{"compound": "Cr at the (10-12)[1-210] symmetric tilt grain boundary in hcp Ru", "system": "one solute atom per 0.69 nm²", "method": "r²SCAN", "remark": "only its sign was checked against measurements", "Rice-Wang change in work of separation per solute atom, solute at its most stable site on either fracture surface (negative if embrittling) [eV]": -0.07, "segregation-induced change in ideal work of fracture per unit area, solute at its most stable site on either fracture surface [J/m²]": -0.02}
{"compound": "S_Ir at the Σ3 (112)[1-10] STGB in CsCl-type IrAl", "system": "1 solute atom per 0.88 nm²", "method": "r²SCAN", "remark": "not checked against measurements", "Rice-Wang change in work of separation per solute atom, solute at its most stable site on either fracture surface (negative if embrittling) [eV]": -3.69, "segregation-induced change in ideal work of fracture per unit area, solute at its most stable site on either fracture surface [J/m²]": -0.67, "E_seg^FS (substitutional in bulk IrAl → lowest-energy site on either fracture surface, negative = bound) [eV]": -5.09}
{"compound": "W-segregated Ru(0001)/TaN(0001) coincidence interface, with TaN in the WC prototype and Ta-terminated", "system": "interfacial solute density of one atom per 1.01 nm², 16:13 surface cells in coincidence at 13.9°, TaN side strained by 2.2% and 2.2%", "method": "r²SCAN", "remark": "this method missed its lab check; an idealized interface, with no sites tried inside the TaN; the host has moments that may be an artifact; the conductor would break within itself first", "free-surface minus interface segregation energy per solute atom (Rice-Wang, negative = embrittling), with the solute on the TaN fracture surface [eV]": 1.80, "W_sep(segregated) − W_sep(clean) per unit area, solute on the TaN fracture surface [J/m²]": 0.28}
{"compound": "Cl substituting for Si at the coincidence interface of tetragonal MoSi2(110) with N-terminated TiN(111)", "system": "interfacial solute density of one atom per 0.71 nm², 4:9 surface cells in coincidence at 0.1°, TiN side strained by 0.9% and 0.6%", "method": "r²SCAN", "remark": "this method missed its lab check; an idealized interface, with no sites tried inside the TiN; the fracture surfaces are metastable", "free-surface minus interface segregation energy per solute atom (Rice-Wang, negative = embrittling), with the solute on the TiN fracture surface [eV]": -0.90, "W_sep(segregated) − W_sep(clean) per unit area, solute on the TiN fracture surface [J/m²]": -0.20}
{"compound": "P_Ru at the Σ3 (112)[1-10] STGB in CsCl-type RuAl", "system": "1 solute atom per 0.87 nm²", "method": "r²SCAN", "remark": "not checked against measurements; the host has moments that may be an artifact", "Rice-Wang change in work of separation per solute atom, solute at its most stable site on either fracture surface (negative if embrittling) [eV]": -3.27, "segregation-induced change in ideal work of fracture per unit area, solute at its most stable site on either fracture surface [J/m²]": -0.60, "E_seg^FS (substitutional in bulk RuAl → lowest-energy site on either fracture surface, negative = bound) [eV]": -4.30}
{"compound": "Cl-segregated Ir(111)/wz-AlN(000-1) coincidence interface, N-terminated", "system": "interfacial solute density of one atom per 0.77 nm², 4:3 surface cells in coincidence at 30°, AlN side strained by 1% and 1%", "method": "GGA-PBEsol", "remark": "the same calculation in r2SCAN missed its lab check; an idealized interface, with no sites tried inside the AlN", "Δ(2γ_int) per solute atom in the Rice-Wang model, solute on the Ir fracture surface (negative = embrittling) [eV]": -3.79}
{"compound": "Mo-doped Σ11 (113)[1-10] symmetric tilt grain boundary in fcc Rh", "system": "1 solute atom per 0.84 nm²", "method": "r²SCAN", "remark": "only its sign was checked against measurements", "Rice-Wang change in work of separation per solute atom, solute at its most stable site on either fracture surface (negative if embrittling) [eV]": -0.05, "segregation-induced change in ideal work of fracture per unit area, solute at its most stable site on either fracture surface [J/m²]": -0.01}
{"compound": "Cl substituting for Al at the Σ5 (310)[001] symmetric tilt grain boundary in CsCl-type NiAl", "system": "one solute atom per 0.78 nm²", "method": "r²SCAN", "remark": "not checked against measurements; a lower, rearranged form isn't counted; the host has moments that may be an artifact", "ΔW_sep per solute atom (Rice-Wang), as-cleaved solute site, negative for embrittlement [eV]": -3.00, "areal change in separation energy caused by the solute, with no solute rearrangement to other sites on the fracture surface [J/m²]": -0.62, "E_seg^FS (substitutional in bulk NiAl → as-cleaved surface site, negative = bound) [eV]": -5.09}
{"compound": "interstitial fluorine at the Σ = 5 (310)[001] symmetrical tilt grain boundary in fluorite-type CoSi2", "system": "1 solute atom per 0.89 nm²", "method": "r²SCAN", "remark": "not checked against measurements; the fracture surfaces are metastable; the host has moments that may be an artifact", "Rice-Wang change in work of separation per solute atom, solute at its most stable site on either fracture surface (negative if embrittling) [eV]": -2.28, "segregation-induced change in ideal work of fracture per unit area, solute at its most stable site on either fracture surface [J/m²]": -0.41, "segregation energy at the free surface for the solute in its preferred site on either fracture surface, zero at an interstitial site in bulk CoSi2 (negative = segregates) [eV]": -4.97}
{"compound": "boron at the coincidence-lattice interface of copper (111) with the nitrogen-terminated (111) face of TiN", "system": "interfacial solute density of one atom per 0.66 nm², 4:3 surface cells in coincidence at 30°, TiN side strained by -2.4% and -2.4%", "method": "GGA-PBEsol", "remark": "the same calculation in r2SCAN missed its lab check; an idealized interface, with no sites tried inside the TiN", "Δ(2γ_int) per solute atom in the Rice-Wang model, solute on the Cu fracture surface (negative = embrittling) [eV]": 1.41}
{"compound": "S_Ni substitutional defect at the coincidence-site interface of NiAl(110) and Ta-terminated WC-structured TaN(0001)", "system": "interfacial solute density of one atom per 1.51 nm², 13:20 surface cells in coincidence at 16.1°, TaN side strained by 1.5% and -0.6%", "method": "GGA-PBEsol", "remark": "the same calculation in r2SCAN missed its lab check; an idealized interface, with no sites tried inside the TaN; the conductor would break within itself first", "free-surface minus interface segregation energy per solute atom (Rice-Wang, negative = embrittling), with the solute on the TaN fracture surface [eV]": -3.01}
{"compound": "Ta on the Si site at the (112)[1-10] symmetric tilt grain boundary in C11b MoSi2", "system": "1 solute atom per 0.82 nm²", "method": "RPBE", "remark": "not checked against measurements", "ΔW_sep per solute atom (Rice-Wang), as-cleaved solute site, negative for embrittlement [eV]": 0.67}